{"formula": "reactant complex of the gas-phase ligand exchange Cu(iPr-amd) + Al(CH3)2Cl → CuCl + Al(iPr-amd)(CH3)2", "case": "singlet; iPr-amd: N,N'-diisopropylacetamidinate", "xc": "ωB97M-V//ωB97X-D3(BJ)", "remark": "not checked against measurements", "enthalpy relative to the separated reactants at 298 K [kJ/mol]": -236.2}
{"formula": "entrance-channel complex of the gas-phase Ru(CO)3 + CH3CH2I → Ru(C2H5)I(CO)3 oxidative addition", "case": "spin multiplicity 1", "xc": "r2SCAN-D4//ωB97X-D3(BJ)", "remark": "not checked against measurements", "enthalpy relative to the separated reactants at 298 K [kJ/mol]": -122.2}
{"formula": "product adduct in the gas-phase ligand-exchange reaction of Zn(C2H5)2 with AlI3 to give Zn(C2H5)I and Al(C2H5)I2", "case": "spin multiplicity 1", "xc": "ωB97M-V//ωB97X-D3(BJ)", "remark": "not checked against measurements", "enthalpy relative to the separated reactants at 298 K [kJ/mol]": -148.3}
{"formula": "reactant complex of the gas-phase oxidative addition Rh(acac)(cod) + HI → RhH(acac)(cod)I", "case": "singlet; acac: acetylacetonate, cod: 1,5-cyclooctadiene", "xc": "PW6B95-D3(BJ)//ωB97X-D3(BJ)", "remark": "not checked against measurements", "enthalpy relative to the separated reactants at 298 K [kJ/mol]": -38.4}
{"formula": "the reactant complex of the gas-phase protolysis AlH(CH3)2 + CH3OH → AlH(CH3O)(CH3) + CH4", "case": "singlet", "xc": "PW6B95-D3(BJ)//ωB97X-D3(BJ)", "remark": "not checked against measurements", "enthalpy relative to the separated reactants at 298 K [kJ/mol]": -80.3}
{"formula": "MoCl4···Si2H6 precursor complex on the gas-phase silylation pathway to Mo(SiH3)Cl3 + SiH3Cl", "case": "triplet spin state", "xc": "ωB97M-V//ωB97X-D3(BJ)", "remark": "not checked against measurements", "enthalpy relative to the separated reactants at 298 K [kJ/mol]": -14.1}
{"formula": "the product complex of the gas-phase reaction Hf(CH3)2Cp2 + SiH(OSiH3)3 → HfH(CH3)2Cp + Si(OSiH3)3(cyclo[CHCHCHCHCH])", "case": "singlet; second reactant: a molecular model of a hydride; surface modeled: silica", "xc": "ωB97M-V//ωB97X-D3(BJ)", "remark": "not checked against measurements", "enthalpy relative to the separated reactants at 298 K [kJ/mol]": 111.2}
{"formula": "the reactant complex of the gas-phase reaction WCl5 + B(OH)(OSiH3)2 → W(OB(OSiH3)2)Cl4 + HCl", "case": "doublet; second reactant: a molecular model of boron's hydroxyl; surface modeled: silica", "xc": "PW6B95-D3(BJ)//ωB97X-D3(BJ)", "remark": "not checked against measurements; strong spin-orbit coupling is left out", "enthalpy relative to the separated reactants at 298 K [kJ/mol]": -58.9}